Task: estimate the r2SCAN+D3(BJ) result for the neutral Va_Ti defect (14-fold site) in Ti3GeN (Cmcm, No. 63) (calculated in a cell of 30 atoms).
Answer: average DOS within approximately ±0.4 eV of the Fermi level 0.519 states/eV per atom

Task: estimate the r²SCAN result for the (11-20) facet of SrMg2As2 (P-3m1, No. 164) (d_slab = 17.6 Å).
Answer: ionization potential 4.4 eV

Task: estimate the MS0 result for Ag2SnSbTe4 (P2/m, No. 10).
Answer: average DOS within approximately ±0.4 eV of the Fermi level 0.319 states/eV per atom

Task: estimate the MACE-MPA-0 (machine-learned potential) result for the Cu_Ru defect (site 2 of 3) in La2Ru3CoGa4 (C222, No. 21) (substituted fraction x = 1/9).
Answer: substitution energy 0.0 eV

Q: What does PBEsol give for the (101) facet of TaPt (P4/mmm, No. 123) (d_slab = 13.8 Å)?
A: The workfunction is 4.9 eV.

Q: What does vdW-DF3-opt1 give for the (10-10) facet of Y3PtAu2In3 (P-62m, No. 189) (d_slab = 6.6 Å)?
A: The workfunction is 3.5 eV.

Task: estimate the PBEsol result for TaVCrCo (I4/mmm).
Answer: K_0 216 GPa

Q: What does HSE06 give for the In_Sn defect in Ba2Sr3Ga5Sn (P-6m2, No. 187) (substituted fraction x = 1/4) (remark: doubtful)?
A: The substitution energy is 1.0 eV.